LDA gives orthorhombic IrRhNiAg (Cmm2, #35) (remark: doubtful: it includes the strain energy of another functional's geometry) a formation enthalpy of 0.3 eV/atom.
RS-DDH gives C10H10Cl6IN2P (C2/m) a calculated band gap E_g of 4.5 eV.
LDA (VWN) gives cubic Eu2AuGe (Fm-3m, #225) a magnetic moment per atom of 3.4 μ_B/atom.
PBEsol predicts that trigonal Pb2Zn3SnS6 (P3m1, #156) has a formation enthalpy of -0.5 eV/atom.
PET-OMat-S (machine-learned potential) predicts that U2OsC2 (I4/mmm) has a V/N of 15 Å³ per atom.
r2SCAN+rVV10 gives orthorhombic SnAsSe (Pnna, #52) (in the GeAsSe lattice) a mean NN distance of 2.487 angstrom and a mean distance between the tin site and the 4 closest atoms of 2.554 angstrom.
HSE06 gives rhombohedral LiLa2FeO6 (R-3, #148) (-3% (11-20) biaxial strain, out-of-plane dimension fixed) (remark: not the ground state) a mean NN distance of 1.949 angstrom, a shortest Li nearest-neighbour distance of 1.945 angstrom and a maximum distance from Li to its first-shell neighbors of 1.980 angstrom.
PBEsol gives orthorhombic Cd4ZnS4Te (Imm2, #44) a B_0 of 59 GPa.